At the r²SCAN level, a neutral La vacancy in LaIr2Zn2B [P4/mmm] (24-atom cell) shows a mean radial shift ⟨Δr⟩ of the defect's first neighbours (negative if inward) of -0.046 Å and a largest displacement of a host atom of 0.170 Å. At the r²SCAN level, a neutral B monovacancy in calcium rhodium boride (Ca₂Rh₆B) [Fm3̄m] (36-atom host supercell) shows a mean radial shift ⟨Δr⟩ of the defect's first neighbours (negative if inward) of -0.114 Å and a largest displacement of a host atom of 0.114 Å. According to r²SCAN, neutral antisite Al on the Zr sublattice in Zr-Ni-Al compound Zr₂NiAl₈ [P4/mmm] (33-atom host supercell) has a mean radial shift ⟨Δr⟩ of the defect's first neighbours (negative if inward) of -0.059 Å and a largest displacement of a host atom of 0.087 Å. At the r²SCAN level, a neutral Rh monovacancy in Rh-Cu compound RhCu₅ [Cmmm] (36-atom host supercell) shows a mean radial shift ⟨Δr⟩ of the defect's first neighbours (negative if inward) of -0.050 Å and a largest displacement of a host atom of 0.088 Å. According to PBEsol, a neutral Ru monovacancy in Ru-Ga compound RuGa [P4/mmm] (biaxial ε_∥ = -1.5% on (001), 32 atoms/cell) has a mean radial shift ⟨Δr⟩ of the defect's first neighbours (negative if inward) of -0.030 Å and a largest displacement of a host atom of 0.031 Å. At the r²SCAN level, a neutral Al monovacancy in KAlSiO₄ [I4̄] (28-atom host supercell) shows a mean radial shift ⟨Δr⟩ of the defect's first neighbours (negative if inward) of 0.317 Å and a largest displacement of a host atom of 0.490 Å. According to r²SCAN, a neutral Pd monovacancy (site 1 of 7) in Pt-Pd compound Pt₃Pd₁₃ [Amm2] (32-atom host supercell) has a mean radial shift ⟨Δr⟩ of the defect's first neighbours (negative if inward) of -0.054 Å and a largest displacement of a host atom of 0.087 Å. According to r²SCAN, a neutral Nb monovacancy (14-fold site) in Nb-V-Ru compound Nb₃VRu₄ [P4/mmm] (32-atom host supercell) has a mean radial shift ⟨Δr⟩ of the defect's first neighbours (negative if inward) of -0.110 Å and a largest displacement of a host atom of 0.246 Å. According to r²SCAN, a neutral Ti monovacancy (site 1 of 2) in tantalum titanium carbide (TaTi₃C₄) [Cmmm] (32-atom host supercell) (remark: doubtful: the cell's symmetry or starting geometry may have kept it from a lower structure) has a mean radial shift ⟨Δr⟩ of the defect's first neighbours (negative if inward) of 0.066 Å and a largest displacement of a host atom of 0.078 Å. At the r2SCAN+D3(BJ) level, a neutral F monovacancy in AsOF [Pna2₁] (24-atom host supercell) shows a mean radial shift ⟨Δr⟩ of the defect's first neighbours (negative if inward) of -0.161 Å and a largest displacement of a host atom of 0.270 Å. According to r²SCAN, a neutral W monovacancy in zirconium tungsten titanium carbide (Zr₂WTi₂C₅) [R3m] (40-atom host supercell) has a mean radial shift ⟨Δr⟩ of the defect's first neighbours (negative if inward) of 0.069 Å and a largest displacement of a host atom of 0.084 Å. At the r²SCAN level, a neutral Au monovacancy (next to 4 Au and 8 Pd) in Pd-Au-Al compound Pd₄Au₃Al [I4/mmm] (32-atom host supercell) shows a mean radial shift ⟨Δr⟩ of the defect's first neighbours (negative if inward) of -0.035 Å and a largest displacement of a host atom of 0.052 Å. According to r²SCAN, a neutral As vacancy (site 6 of 6) in Al7PAs6 [R3m] (42-atom cell) has a mean radial shift ⟨Δr⟩ of the defect's first neighbours (negative if inward) of -0.263 Å and a largest displacement of a host atom of 0.418 Å. At the r²SCAN level, a neutral Zn monovacancy (site 1 of 5) in ordered Mg₀.₂₅Cd₀.₁₂₅Zn₀.₆₂₅O [P3m1] (64-atom host supercell) shows a mean radial shift ⟨Δr⟩ of the defect's first neighbours (negative if inward) of 0.186 Å and a largest displacement of a host atom of 0.231 Å. According to r²SCAN, a neutral Hf monovacancy in Hf-Fe-Pt-Al compound HfFePtAl [F4̄3m] (32-atom host supercell) has a mean radial shift ⟨Δr⟩ of the defect's first neighbours (negative if inward) of -0.182 Å and a largest displacement of a host atom of 0.386 Å. At the r²SCAN level, a neutral Ru vacancy in Ta2NbRu [Fm-3m] (32-atom cell) shows a mean radial shift ⟨Δr⟩ of the defect's first neighbours (negative if inward) of -0.005 Å and a largest displacement of a host atom of 0.009 Å. According to r²SCAN, a neutral Hf monovacancy (site 2 of 2) in hafnium zinc gallium nitride (Hf₄ZnGaN₂) [P6̄m2] (32-atom host supercell) has a mean radial shift ⟨Δr⟩ of the defect's first neighbours (negative if inward) of 0.120 Å and a largest displacement of a host atom of 0.128 Å. According to r²SCAN, a neutral Zn monovacancy (site 1 of 2) in ruthenium zinc gallium germanide (Ru₄Zn₂GaGe) [P4/mmm] (32-atom host supercell) has a mean radial shift ⟨Δr⟩ of the defect's first neighbours (negative if inward) of -0.055 Å and a largest displacement of a host atom of 0.055 Å. At the r²SCAN level, a neutral Pb monovacancy (site 2 of 2) in lead tin sulfide (Pb₃Sn₂S₅) [Immm] (30-atom host supercell) shows a mean radial shift ⟨Δr⟩ of the defect's first neighbours (negative if inward) of 0.092 Å and a largest displacement of a host atom of 0.393 Å. According to r²SCAN, a neutral Hf monovacancy in hafnium tantalum vanadium carbide (HfTaVC₂) [R3m] (35-atom host supercell) has a mean radial shift ⟨Δr⟩ of the defect's first neighbours (negative if inward) of -0.005 Å and a largest displacement of a host atom of 0.083 Å. At the r²SCAN level, neutral antisite Zn on the Ag sublattice in Ag-Zn compound AgZn₄ [C2/m] (30-atom host supercell) shows a mean radial shift ⟨Δr⟩ of the defect's first neighbours (negative if inward) of -0.032 Å and a largest displacement of a host atom of 0.056 Å. At the r2SCAN+D3(BJ) level, a neutral Se monovacancy (site 2 of 5) in Zr₄SnSe₅Te₅ [P3m1] (45-atom host supercell) shows a mean radial shift ⟨Δr⟩ of the defect's first neighbours (negative if inward) of 0.385 Å and a largest displacement of a host atom of 0.408 Å. According to r²SCAN, a neutral Nb monovacancy (site 1 of 2) in ordered Hf₀.₅Ti₀.₅NbO₄ [Pmm2] (24-atom host supercell) has a mean radial shift ⟨Δr⟩ of the defect's first neighbours (negative if inward) of 0.153 Å and a largest displacement of a host atom of 0.394 Å. According to r²SCAN, a neutral vanadium monovacancy (site 1 of 2) in ordered Hf₀.₅Ti₀.₅VO₄ [Imm2] (36-atom host supercell) has a mean radial shift ⟨Δr⟩ of the defect's first neighbours (negative if inward) of 0.250 Å and a largest displacement of a host atom of 0.464 Å.